1. hydroxylated wurtzite ZnO(0001) (5.6 bridging OH/nm²), reaction Ru(tmm)(CO)3 → RuC7H6O3* (in which the surface's O-H bond parts; Ru(tmm)(CO)3 = tricarbonyl(trimethylenemethane)ruthenium) at a full inhibitor layer of (dimethylamino)trimethylsilane (bound by SiMe3(NMe2) + H* → SiC3H9* + C2H7N; 2.8 per nm²), less one molecule per cell,, 1.44 nm² cell: ωB97M-V//r2SCAN+rVV10 (remark: not checked against measurements; other bonds change too; the polar slab has an unscreened field) energy of the adsorbed products relative to the separated reactants -1.04 eV
2. OH-terminated amorphous InGaZnO4 (6.9 OH nm⁻²), reaction O-H* + MoF6 → O-MoF5* + HF (with that O pulled off the surface in the product's settled form), 1.16 nm² cell, gas at 10 Pa: transition-state theory on ωB97M-V//r2SCAN+rVV10 (remark: r2SCAN+rVV10 missed its lab check on sticking probabilities; a lower, reacted state exists; includes a rearrangement of the surface; one patch of a glass that a learned potential made; other bonds change too; the slab has a lower form; with estimated vibrations) Arrhenius activation energy of the reaction from the adsorbed state at 250 °C 1.08 eV, log10 k_fwd (k_fwd in s⁻¹, adsorbed reactant) at 250 °C 3.1
3. methylated amorphous SiO2 (a model of SiOCH), with 2.8 Si-CH3 and 1.4 OH per nm², N2H4 adsorbed on a full inhibitor layer of acetic acid (bound by AcOH + OH* → C2H3O2* + H2O; 0.7 per nm²), 1.45 nm² cell: optB88-vdW//r2SCAN+rVV10 (remark: r2SCAN+rVV10 missed its lab check on layers' densities and losses; one patch of a glass that a learned potential made; the slab may have a lower form) adsorption energy for molecular (undissociated) adsorption, negative if favourable -0.60 eV
4. clean (110) facet of Mo, reaction [C6H6N]* + Si(OH)(OtBu)3 → OH* + [C6H6N]Si(OtBu)3* (Si(OH)(OtBu)3 = tris(tert-butoxy)(hydroxy)silane) at a full inhibitor layer of aniline (bound by aniline → C6H6N* + ½ H2; 2.6 per nm²), less one molecule per cell,, 1.54 nm² cell, gas at 10 Pa: transition-state theory on optB88-vdW//r2SCAN+rVV10 (remark: not checked against measurements; with estimated vibrations) Arrhenius activation energy of the reaction from the adsorbed state at 250 °C 1.30 eV, log10 k_fwd (k_fwd in s⁻¹, adsorbed reactant) at 250 °C -0.3, log10 of the back-reaction rate constant in s⁻¹ at 250 °C 1.0, log10(r_fwd / s⁻¹) per site at 250 °C, reverse reaction neglected -1.7
5. clean (110) facet of W, SiH3(NSi2H6) adsorbed on a full inhibitor layer of butanethiol (bound by BuSH → C4H9S* + ½ H2; 6.1 per nm²), less one molecule per cell,, 1.48 nm² cell: transition-state theory on rev-vdW-DF2//r2SCAN+rVV10 (remark: not checked against measurements; its electronic state is in doubt; the reference layer relaxed to a lower form; with estimated vibrations) base-10 logarithm of the rate constant for desorption of the intact molecule in s⁻¹ at 150 °C 12.8
6. bare Co(0001), reaction MoCl5 → MoCl4* + Cl* at a full inhibitor layer of ethanol (bound by EtOH → C2H5O* + ½ H2; 5.4 per nm²), 1.47 nm² cell, gas at 10 Pa: transition-state theory on optB88-vdW//r2SCAN+rVV10 (remark: not checked against measurements; from a constrained structure, not a true saddle; the adsorbed precursor is ionized, so this holds only at about one per cell; the top may be a constrained point on the way into the layer; with estimated vibrations) log10 k_fwd (k_fwd in s⁻¹, adsorbed reactant) at 400 °C 8.1
7. clean CoSi2(111) surface with Si-Co-Si trilayer termination, reaction Ru(tmm)(CO)3 → Ru(tmm)(CO)2* + CO* (Ru(tmm)(CO)3 = tricarbonyl(trimethylenemethane)ruthenium) at a full inhibitor layer of (dimethylamino)trimethylsilane (bound by SiMe3(NMe2) → SiC5H14N* + H*; 2.7 per nm²), 1.10 nm² cell, gas at 10 Pa: transition-state theory on r2SCAN+rVV10 (remark: not checked against measurements; a higher saddle may lie on the way; a spectator ligand has slipped on or left its metal; from a constrained structure, not a true saddle; the top may be a constrained point on the way into the layer; with estimated vibrations) Arrhenius activation energy of the reaction from the adsorbed state at 250 °C 1.81 eV, log₁₀ of the Arrhenius prefactor for the surface reaction starting from the adsorbed state, in s⁻¹, at 250 °C 10.7, log10 k_fwd (k_fwd in s⁻¹, adsorbed reactant) at 250 °C -6.8, log10 of the back-reaction rate constant in s⁻¹ at 250 °C 12.3, log10(r_fwd / s⁻¹) per site at 250 °C, reverse reaction neglected -16.5
8. clean (0001) facet of Ru, tricarbonyl(trimethylenemethane)ruthenium adsorbed on a full inhibitor layer of (dimethylamino)dimethyl(3,3,3-trifluoropropyl)silane (bound by SiMe2(C2H4CF3)(NMe2) → SiC7H15NF3* + ½ H2; 1.9 per nm²), less one molecule per cell,, 1.57 nm² cell, gas at 10 Pa: transition-state theory on optB88-vdW//r2SCAN+rVV10 (remark: not checked against measurements; with estimated vibrations) log10 θ_mol,eq (fractional, non-reactive) at 250 °C -3.2
9. disordered RuO2 layer on Ru(0001), with 3.8 OH per nm² (a model of ruthenium's native oxide), carrying the product of O-H* + RuO4 → O-RuO3(OH)*, H2 adsorbed, 1.57 nm² cell, gas at 10 Pa: transition-state theory on r2SCAN+rVV10 (remark: not checked against measurements; one patch of a glass that a learned potential made; the reference surface relaxed to a lower form) log10 θ_mol,eq (fractional, non-reactive) at 250 °C -9.4
10. Si(100)-(2×1), with one H on each dimer atom, carrying the product of MoOCl4 → MoOCl3* + Cl* (opening one of the surface's Si-Si bonds), reaction MoCl3(μ-O)* + H2 → MoHCl2(μ-O)* + HCl, 1.18 nm² cell, gas at 10 Pa: transition-state theory on r2SCAN+rVV10 (remark: not checked against measurements; a lower path may exist; other bonds change too; the precursor's own reaction is doubtful) log10 of the back-reaction rate constant in s⁻¹ at 250 °C 9.3
11. O-MoH(C5H5)2*-modified a-TiO2 (4.1 OH per square nanometre), the chemisorbed product of O-H* + MoCp2H2 → O-MoH(C5H5)2* + H2, reaction MoH(C5H5)2* + H2 → MoH2(C5H5)2* + H* (with that H on an atom that held the fragment, and then MoC10H12 leaves to the gas), 1.46 nm² cell: optB88-vdW//r2SCAN+rVV10 (remark: not checked against measurements; an approximate top, which may be no true saddle; one patch of a glass that a learned potential made) activation barrier from the adsorbed state 0.66 eV, energy of the transition state with respect to the separated reactants 0.54 eV
12. OH-terminated amorphous Al2O3 (7.2 OH nm⁻²), reaction [C7H5O2]* + MoCl5 → Cl* + [C7H5O2]MoCl4* at a full inhibitor layer of benzoic acid (bound by PhCOOH + OH* → C7H5O2* + H2O; 4.5 per nm²), less one molecule per cell,, 1.11 nm² cell: HSE06-D3(BJ)//r2SCAN+rVV10 (remark: not checked against measurements; from a constrained structure, not a true saddle; one patch of a glass that a learned potential made; the slab has a lower form) energy of the transition state with respect to the separated reactants 1.49 eV, activation barrier from the adsorbed state 2.37 eV